Calculated properties

[r2SCAN+D3(BJ)] CS2 (Pa-3), -1.6% biaxial strain in the (001) plane: strain-induced change in total energy = 0.534 meV/atom, average of the two in-plane principal stresses (tension taken as positive) = -0.158 GPa
[r2SCAN+rVV10] NbSn2S3Se3 (R3, no. 146), pressurized to 4 GPa: computed bandgap energy = 0.0 eV
[PET-OMAD-S (machine-learned potential)] WRe2S2Se4 (Cm, no. 8) (remark: doubtful: it includes the strain energy of another functional's geometry): heat of formation = -0.4 eV atom⁻¹
[MACE-MPA-0 (machine-learned potential)] Fe5B2Si (I4/mcm, no. 140): mean atomic volume = 10 Å^3/atom
[TM] NbMnC (P-62m, no. 189): mean atomic volume = 10 Å^3/atom
[MACE-MPA-0 (machine-learned potential)] Pb2LaTaO6 (R-3, no. 148): polycrystalline shear modulus in the Voigt-Reuss-Hill approximation = 33.88 GPa, isotropic Young's modulus in the Voigt–Reuss–Hill (VRH) scheme = 91.15 GPa, elastic stiffness c11 = 136.2 GPa, elastic stiffness c12 = 84.68 GPa, elastic stiffness c13 = 67.58 GPa, elastic stiffness c33 = 171.8 GPa
[mTASK] CdBe2HgTe4 (I-42m, no. 121): harmonic average of the effective mass of holes over crystal directions = 0.267 mₑ
[PET-OMat-S (machine-learned potential)] MgSn2HgSe4 (Imma, no. 74), Imma-type order, 62% pairs of dissimilar atoms: mean atomic volume = 25 Å^3/atom